First-principles data

Compound; System; Theory; Remark; Result
Mo(110), with half a layer of O in threefold hollows (2×1); "reaction Ru(tmm)(CO)3 → Ru(tmm)(CO)2* + CO* (Ru(tmm)(CO)3 = tricarbonyl(trimethylenemethane)ruthenium) at a full inhibitor layer of butanethiol (bound by BuSH → C4H9S* + ½ H2; 5.0 per nm²), 1.82 nm² cell"; rev-vdW-DF2//r²SCAN+rVV10; "not checked against measurements; a higher saddle may lie on the way"; "transition-state energy (relative to the separated reactants) 2.88 eV; activation barrier (from the adsorbed state) 3.36 eV; shift of the transition-state energy by the inhibitor (inhibited less uninhibited surface, each at its best site) 3.11 eV"
methylated a-SiO₂ slab modeling SiOCH, bearing 2.8 Si-CH₃ groups and 1.4 OH groups per nm²; "reaction [C7H17NO2Si]H* + Ru(EtCp)2 → [C7H17NO2Si]Ru(EtCp)* + EtCpH (Ru(EtCp)2 = bis(ethylcyclopentadienyl)ruthenium) at a full inhibitor layer of (3-aminopropyl)triethoxysilane (bound by APTES + H* → SiC7H18NO2* + C2H6O; 0.7 per nm²), lateral cell area: 1.45 nm²"; ωB97M-V//r²SCAN+rVV10; "not checked against measurements; an unconfirmed saddle; one patch of a glass that a learned potential made; the slab may have a lower form"; "transition-state energy (relative to the separated reactants) 1.84 eV; activation barrier (from the adsorbed state) 2.78 eV"
clean W(110); "reaction Hf(NMe2)4 → C8H23HfN4* + H* (by C-H scission; Hf(NMe2)4 = tetrakis(dimethylamido)hafnium) at a full inhibitor layer of dichlorodimethylsilane (bound by SiMe2Cl2 → SiC2H6* + 2 Cl*; 2.0 per nm²), less one molecule per cell,, lateral cell area: 1.48 nm²"; rev-vdW-DF2//r²SCAN+rVV10; not checked against measurements; "transition-state energy (relative to the separated reactants) -0.48 eV; activation barrier (from the adsorbed state) 0.38 eV; shift of the transition-state energy by the inhibitor (inhibited less uninhibited surface, each at its best site) 2.56 eV; reaction energy (from the separated reactants to the adsorbed products) -0.71 eV"
bare TiN(100) surface; "reaction MoO2Cl2 → MoO2Cl* + Cl* at a full inhibitor layer of benzaldehyde (bound by benzaldehyde → benzaldehyde*; 2.2 per nm²), less one molecule per cell,, lateral cell area: 1.78 nm²"; optB88-vdW//r²SCAN+rVV10; not checked against measurements; "transition-state energy (relative to the separated reactants) -3.31 eV; activation barrier (from the adsorbed state) 0.99 eV; shift of the transition-state energy by the inhibitor (inhibited less uninhibited surface, each at its best site) 0.17 eV; reaction energy (from the separated reactants to the adsorbed products) -3.47 eV"
hydroxylated (0001) surface of hexagonal La₂O₃ with 10.0 OH groups per nm²; "reaction O-H* + MoCl5 → O-MoCl4* + HCl at a full inhibitor layer of aniline (bound by aniline + OH* → C6H6N* + H2O; 3.3 per nm²), lateral cell area: 1.20 nm²"; HSE06-D3(BJ)//r²SCAN+rVV10; "not checked against measurements; a surface atom is drawn up, over an unknown barrier; from a constrained structure, not a true saddle; the reference layer relaxed to a lower form; the slab has a lower form; the surface has many forms, and lower ones may exist; the true top may be higher"; "transition-state energy (relative to the separated reactants) -0.43 eV; shift of the transition-state energy by the inhibitor (inhibited less uninhibited surface, each at its best site) 3.79 eV"
ZnO(0001) (wurtzite, hydroxylated, bridging OH 5.6/nm²); "reaction O-H* + Hf(NMe2)4 → O-Hf(NMe2)3* + HNMe2 (Hf(NMe2)4 = tetrakis(dimethylamido)hafnium) at a full inhibitor layer of (dimethylamino)trimethylsilane (bound by SiMe3(NMe2) + H* → SiC3H9* + C2H7N; 2.8 per nm²), lateral cell area: 1.44 nm²"; rev-vdW-DF2//r²SCAN+rVV10; "not checked against measurements; the polar slab has an unscreened field"; "transition-state energy (relative to the separated reactants) 2.82 eV; activation barrier (from the adsorbed state) 3.32 eV; shift of the transition-state energy by the inhibitor (inhibited less uninhibited surface, each at its best site) 5.32 eV; reaction energy (from the separated reactants to the adsorbed products) 2.07 eV; reaction energy (from the separated reactants to the separated products) 1.21 eV"
wurtzite CoO(0001) with 5.7 bridging OH per nm² (a model of cobalt's native oxide); "reaction [C6H5N]H* + MoO2Cl2 → [C6H5N]MoOCl2(OH)* at a full inhibitor layer of aniline (bound by aniline + OH* → C6H6N* + H2O; 3.6 per nm²), 1.40 nm² cell"; HSE06-D3(BJ)//r²SCAN+rVV10; "not checked against measurements; an unconfirmed saddle; its electronic state is in doubt"; "transition-state energy (relative to the separated reactants) 0.53 eV; activation barrier (from the adsorbed state) 2.47 eV"
disordered RuO2 layer on Ru(0001), with 3.8 OH per nm² (a model of ruthenium's native oxide); "reaction [C5H7O2]* + MoCl5 → Cl* + [C5H7O2]MoCl4* at a full inhibitor layer of acetylacetone (enol) (bound by Hacac + OH* → C5H7O2* + H2O; 2.5 per nm²), 1.57 nm² cell"; r²SCAN+rVV10; "not checked against measurements; from a constrained structure, not a true saddle; one patch of a glass that a learned potential made; the top may be a constrained point on the way into the layer"; "transition-state energy (relative to the separated reactants) 0.23 eV; activation barrier (from the adsorbed state) 1.90 eV"
clean Cu(111); "reaction SiH(NMe2)3 → Si(NMe2)3* + H* (SiH(NMe2)3 = tris(dimethylamino)silane) at a full inhibitor layer of butanethiol (bound by BuSH → C4H9S* + ½ H2; 6.1 per nm²), less one molecule per cell,, lateral cell area: 1.48 nm²"; r²SCAN+rVV10; "not checked against measurements; a surface atom is drawn up, over an unknown barrier; from a constrained structure, not a true saddle"; "transition-state energy (relative to the separated reactants) 2.87 eV; activation barrier (from the adsorbed state) 3.37 eV; shift of the transition-state energy by the inhibitor (inhibited less uninhibited surface, each at its best site) 3.86 eV"
bare Ru(0001); "reaction [C4H9Si]H* + Hf(NMe2)4 → [C4H9Si]Hf(NMe2)3* + HNMe2 (Hf(NMe2)4 = tetrakis(dimethylamido)hafnium) at a full inhibitor layer of butylsilane (bound by SiH3(nBu) → SiC4H10* + H2; 6.3 per nm²), 1.57 nm² cell"; rev-vdW-DF2//r²SCAN+rVV10; "not checked against measurements; from a constrained structure, not a true saddle; the reference layer relaxed to a lower form"; "transition-state energy (relative to the separated reactants) 11.00 eV; activation barrier (from the adsorbed state) 11.58 eV"
NH₂/NH-terminated amorphous Si₃N₄ (4.3 NH₂/nm², 4.3 NH/nm²); "reaction [C8H17O3P]H* + HfCl4 → [C8H17O3P]HfCl3* + HCl at a full inhibitor layer of octylphosphonic acid (bound by OctPO3H2 + NH2* → PC8H18O3* + NH3; 4.3 per nm²), less one molecule per cell,, lateral cell area: 1.16 nm²"; HSE06-D3(BJ)//r²SCAN+rVV10; "not checked against measurements; from a constrained structure, not a true saddle; its edge-sharing tetrahedra may be unusually reactive; one patch of a glass that a learned potential made; the reference layer relaxed to a lower form; the slab has a lower form; the top may be a constrained point on the way into the layer"; transition-state energy (relative to the separated reactants) -0.31 eV
amorphous MoO3 with 4.1 OH per nm² (a model of molybdenum's native oxide); "reaction O-H* + MoO2Cl2 → O-MoO2Cl* + HCl at a full inhibitor layer of acetic acid (bound by AcOH + OH* → C2H3O2* + H2O; 4.1 per nm²), less one molecule per cell,, 1.46 nm² cell"; optB88-vdW//r²SCAN+rVV10; "not checked against measurements; a structure isn't fully relaxed; from a constrained structure, not a true saddle; one patch of a glass that a learned potential made; the reference layer relaxed to a lower form"; "transition-state energy (relative to the separated reactants) -0.29 eV; activation barrier (from the adsorbed state) 0.39 eV; shift of the transition-state energy by the inhibitor (inhibited less uninhibited surface, each at its best site) -0.29 eV"
bare c-TaN(100) (distorted); "reaction Ru(acac)3 → C15H20O6Ru* + H* (by C-H scission, on the surface's metal atoms; Ru(acac)3 = tris(acetylacetonato)ruthenium), lateral cell area: 1.54 nm²"; rev-vdW-DF2//r²SCAN+rVV10; "r2SCAN+rVV10 missed its lab check on barriers; a structure isn't fully relaxed; crowded by its periodic images; its electronic state is in doubt; the ideal slab's distortion is peculiar to this cell"; transition-state energy (relative to the separated reactants) -5.35 eV
amorphous HfO₂ surface with an OH density of 6.7 nm⁻²; "reaction [C4H7O2]* + HfCl4 → Cl* + [C4H7O2]HfCl3* at a full inhibitor layer of butanoic acid (bound by nPrCOOH + OH* → C4H7O2* + H2O; 5.0 per nm²), lateral cell area: 1.19 nm²"; ωB97M-V//r²SCAN+rVV10; "not checked against measurements; a higher saddle may lie on the way; an unconfirmed saddle; one patch of a glass that a learned potential made"; "transition-state energy (relative to the separated reactants) 0.01 eV; activation barrier (from the adsorbed state) 0.54 eV"
hydroxylated monoclinic ZrO2(-111), with 4.5 bridging OH per nm², carrying the product of O-H* + Ru(EtCp)(NC4H4) → O-Ru(EtCp)* + pyrrole; reaction Ru(EtCp)* + H2 → RuH(EtCp)* + H* (with that H on an atom that held the fragment), lateral cell area: 1.33 nm²; r²SCAN+rVV10; "not checked against measurements; a barrierless path may exist; the precursor's own reaction is doubtful"; transition-state energy (relative to the separated reactants) 0.42 eV
CoSi₂(111) (bare, Si-Co-Si termination); "reaction [C4H9S]* + MoCl5 → Cl* + [C4H9S]MoCl4 at a full inhibitor layer of butanethiol (bound by BuSH → C4H9S* + H*; 3.6 per nm²), lateral cell area: 1.10 nm²"; rev-vdW-DF2//r²SCAN+rVV10; not checked against measurements; transition-state energy (relative to the separated reactants) 0.40 eV
bare Ir(111); "reaction [C4H9S]* + HfCl4 → Cl* + [C4H9S]HfCl3 at a full inhibitor layer of butanethiol (bound by BuSH → C4H9S* + ½ H2; 5.7 per nm²), less one molecule per cell,, 1.59 nm² cell"; r²SCAN+rVV10; "not checked against measurements; from a constrained structure, not a true saddle; the top may be a constrained point on the way into the layer"; transition-state energy (relative to the separated reactants) 0.49 eV
amorphous InGaZnO₄ surface with an OH density of 6.9 nm⁻²; "reaction O-H* + Ru(tmm)(CO)3 → O-Ru(CO)3(tmm·H)* (Ru(tmm)(CO)3 = tricarbonyl(trimethylenemethane)ruthenium) at a full inhibitor layer of aniline (bound by aniline + OH* → C6H6N* + H2O; 4.3 per nm²), lateral cell area: 1.16 nm²"; optB88-vdW//r²SCAN+rVV10; "not checked against measurements; from a constrained structure, not a true saddle; one patch of a glass that a learned potential made; the slab has a lower form"; "transition-state energy (relative to the separated reactants) 2.84 eV; activation barrier (from the adsorbed state) 3.57 eV; shift of the transition-state energy by the inhibitor (inhibited less uninhibited surface, each at its best site) 2.69 eV"
pristine NiSi(010) in the Pnma setting, where b is the smallest lattice parameter; "reaction [C4H9S]* + Hf(NMe2)4 → NMe2* + [C4H9S]Hf(NMe2)3 (Hf(NMe2)4 = tetrakis(dimethylamido)hafnium) at a full inhibitor layer of butanethiol (bound by BuSH → C4H9S* + H*; 4.4 per nm²), less one molecule per cell,, lateral cell area: 1.13 nm²"; optB88-vdW//r²SCAN+rVV10; "not checked against measurements; from a constrained structure, not a true saddle; the reference layer relaxed to a lower form; the slab has a lower form"; transition-state energy (relative to the separated reactants) 1.32 eV
clean Pt(111); "reaction Ru(acac)3 → C15H20O6Ru* + H* (by C-H scission; Ru(acac)3 = tris(acetylacetonato)ruthenium), lateral cell area: 1.67 nm²"; r²SCAN+rVV10; this method missed its lab check on barriers; transition-state energy (relative to the separated reactants) -1.74 eV
Si(100)-2×1:Cl, with a single Cl on every dimer atom; reaction Cl* + Hf(NEtMe)4 → NEtMe* + HfCl(NEtMe)3 (Hf(NEtMe)4 = tetrakis(ethylmethylamido)hafnium), lateral cell area: 1.18 nm²; HSE06-D3(BJ)//r²SCAN+rVV10; "r2SCAN+rVV10 missed its lab check on barriers; a lower path may exist"; transition-state energy (relative to the separated reactants) 0.62 eV
clean Rh(111); "reaction Hf(NMe2)4 → Hf(NMe2)3* + NMe2* (Hf(NMe2)4 = tetrakis(dimethylamido)hafnium) at a full inhibitor layer of butanethiol (bound by BuSH → C4H9S* + ½ H2; 7.0 per nm²), lateral cell area: 0.99 nm²"; r²SCAN+rVV10; "not checked against measurements; a structure isn't fully relaxed; a surface atom is drawn up, over an unknown barrier; r2SCAN+rVV10's magnetism here may be an artefact; the top may be a constrained point on the way into the layer"; "transition-state energy (relative to the separated reactants) 4.88 eV; shift of the transition-state energy by the inhibitor (inhibited less uninhibited surface, each at its best site) 8.12 eV"